{"compound": "Sn2Cu3Co3", "space_group": "Pm", "method": "DFT-r2SCAN", "remark": "doubtful: the cell isn't fully relaxed", "volume [Å³ per atom]": 13.3}
{"compound": "GaAg2Mg6", "space_group": "P-3m1", "method": "SOGGA", "density of states within about 0.2 eV of the Fermi level [states/eV per atom]": 0.292}
{"compound": "WZnAl2", "space_group": "I-4m2", "method": "SCAN", "remark": "doubtful: it includes the strain energy of another functional's geometry", "formation energy [eV per atom]": -0.14}
{"compound": "LaAuCu4", "space_group": "F-43m", "method": "MACE-MPA-0 (machine-learned potential)", "volume [Å³ per atom]": 16.3}
{"compound": "Pt4SnS7Se3", "space_group": "P3m1", "method": "rev-vdW-DF2", "density of states within about 0.4 eV of the Fermi level [states/eV per atom]": 0.143}
{"compound": "CuAsSe4", "space_group": "C2/m", "method": "PBEsol+DMFT", "largest lasting moment of a d shell in the paramagnet [μB]": 0.007, "largest instantaneous moment of a d shell [μB]": 0.311, "mass enhancement of the quasiparticles": 1.000}
{"compound": "Pb2YNbO6", "space_group": "C2/m", "system": "+0.8% biaxial strain in the (001) plane", "method": "PET-OMat-S (machine-learned potential)", "energy relative to the unstrained cell [meV/atom]": 1.067, "mean in-plane stress, positive in tension [GPa]": 1.447}
{"compound": "RbCaVI2Cl4", "space_group": "C2", "system": "spins alternating (010) planes", "method": "DFT-PBEsol", "magnetic moment [μB per atom]": 0.00}
{"compound": "C6H6I2N2O", "space_group": "P-1", "method": "N12", "remark": "doubtful", "electron effective mass [electron masses]": 3.30}
{"compound": "CuAgRhY3Mg3", "space_group": "P-6", "method": "DFT-PBEsol", "formation energy [eV per atom]": -0.39}
{"compound": "Sc2CdO4", "space_group": "P-42m", "method": "TM", "formation energy [eV per atom]": -2.54}
{"compound": "Nb2TaSiGe5", "space_group": "C2", "method": "DFT-r2SCAN", "bulk modulus [GPa]": 162}
{"compound": "In2Pd3", "space_group": "P-3m1", "method": "DFT (LDA)", "remark": "doubtful: it includes the strain energy of another functional's geometry", "formation energy [eV per atom]": -0.37}
{"compound": "Au5MnSb", "space_group": "P4/mmm", "method": "DFT (LDA)", "density of states within about 0.2 eV of the Fermi level [states/eV per atom]": 0.464, "spin polarisation near the Fermi level [%]": -22.27, "shear modulus (Hill average) [GPa]": 27.82, "Young's modulus (Hill average) [GPa]": 78.09, "elastic constant C11 [GPa]": 160.4, "elastic constant C12 [GPa]": 130.2}
{"compound": "SbGaH6", "space_group": "Fm-3m", "method": "DFT-r2SCAN", "volume [Å³ per atom]": 13.0}
{"compound": "Hg3Sn3Se5Te", "space_group": "P4mm", "method": "DFT-r2SCAN", "formation energy [eV per atom]": -0.26}